Calculations on hexagonal intermetallic YMgIn (space group #194) with linear response in r2SCAN yield an EPC constant λ of 0.12. Calculations on tetragonal zinc scandium oxide ZnSc₂O₂ (space group #139) with linear response in r2SCAN yield an EPC constant λ of 0.24. With linear response in r2SCAN, we obtain for monoclinic scandium selenide Sc₅Se₇ (space group #12) an EPC constant λ of 0.24. With linear response in r2SCAN, we obtain for monoclinic Sc₅As₂Se₄ (space group #12) an EPC constant λ of 0.18. Calculations on orthorhombic niobium molybdenum carbide NbMoC (space group #43) with linear response in r2SCAN yield an EPC constant λ of 0.47. Calculations on orthorhombic titanium niobium boride TiNbB₂ (space group #38) with linear response in r2SCAN yield an EPC constant λ of 0.32. Calculations on orthorhombic intermetallic La₃Au₈Al₃ (space group #71) with linear response in r2SCAN yield an EPC constant λ of 0.54. Calculations on LiSc4Al3 (space group R-3m) with linear response in r2SCAN yield an EPC constant λ of 0.25. Calculations on ScNbGaC (space group P-6m2) with linear response in r2SCAN yield an EPC constant λ of 0.33. Calculations on trigonal sodium scandium sulfide NaSc₂S₃ (space group #164) (spin-orbit: if heavy) with linear response in r2SCAN yield an EPC constant λ of 0.36. With linear response in r2SCAN, we obtain for cubic intermetallic YAg (space group #221) an EPC constant λ of 0.35. Experimentally, VN (Fm-3m) has an electron–phonon coupling constant of 0.54 (by McMillan's formula, Coulomb parameter 0.11). Calculations on WC-type VN (space group P-6m2) with linear response in r2SCAN yield an EPC constant λ of 0.05. Calculations on tetragonal scandium magnesium silicide Sc₂MgSi₂ (space group #127) with linear response in r2SCAN yield an EPC constant λ of 0.20. Calculations on hexagonal V₂SiC (space group #194) with linear response in r2SCAN yield an EPC constant λ of 0.28. Calculations on orthorhombic intermetallic YMg₂In₃ (space group #65) with linear response in r2SCAN yield an EPC constant λ of 0.35. Calculations on MnP-type RhSi with linear response in r2SCAN yield an EPC constant λ of 0.32. Calculations on Sc2RhAl (space group P4/mmm) with linear response in r2SCAN yield an EPC constant λ of 0.59. Calculations on monoclinic rhodium boride Rh₅B₂ (space group #15) with linear response in r2SCAN yield an EPC constant λ of 0.61. With linear response in r2SCAN, we obtain for cubic intermetallic MgPt₇ (space group #225) an EPC constant λ of 0.47. With linear response in r2SCAN, we obtain for B20 NiSi (space group P213) an EPC constant λ of 0.24. With linear response in r2SCAN, we obtain for La4P3Br (space group R-3m) an EPC constant λ of 0.47. Calculations on monoclinic titanium vanadium carbide Ti₂V₃C₅ (space group #12) with linear response in PBEsol yield an EPC constant λ of 0.62. With linear response in r2SCAN, we obtain for hexagonal zirconium gallium nitride Zr₂GaN (space group #194) an EPC constant λ of 0.47. With linear response in r2SCAN, we obtain for tetragonal sodium barium niobium oxide NaBaNb₂O₆ (space group #123) an EPC constant λ of 0.22. Calculations on CaBe2Ge2-type SmNi₂As₂ with linear response in r2SCAN yield an EPC constant λ of 0.47. With linear response in r2SCAN, we obtain for monoclinic intermetallic Ag₃Al₅ (space group #8) an EPC constant λ of 0.28. With linear response in r2SCAN, we obtain for hexagonal intermetallic CaYIn (space group #194) an EPC constant λ of 0.08. Calculations on trigonal lead lanthanum iodide Pb₂La₄I₃ (space group #164) with linear response in PBEsol yield an EPC constant λ of 0.25. With linear response in r2SCAN, we obtain for tetragonal intermetallic Pd₃Al₂ (space group #139) an EPC constant λ of 0.29. With linear response in r2SCAN, we obtain for orthorhombic intermetallic Ti₃Ga₂Al₃ (space group #47) an EPC constant λ of 0.22. With linear response in r2SCAN, we obtain for Sc3TiN4 (space group Cmmm) (spin-orbit: if heavy) an EPC constant λ of 0.31. Calculations on monoclinic Y₈As₄S₃ (space group #12) with linear response in r2SCAN yield an EPC constant λ of 0.36.